Simulation summary

a mean-field microkinetic model on rev-vdW-DF2 (worse than guessing on published processes) run on plasma-free (thermal) ALD of Mo on Mo(110) (pulse order: CpMo(CO)2(π-allyl), O2, CH3OH), doses: 10 Pa for 2 s then 100 Pa for 10 s then 100 Pa for 10 s, with 5 s purges (remark: this model missed its lab check; the precursor already loosens a ligand as it lands; the model has no sink for the precursor's carbon, so any that stays limits growth; saturation is unsure, as dense layers rebuild the surface; no growth of Mo, with solid MoO2 favoured; that may be false, as this functional puts deposition too far uphill) finished: net Mo atom uptake per ALD cycle at 100 °C = 0.00 atoms/nm²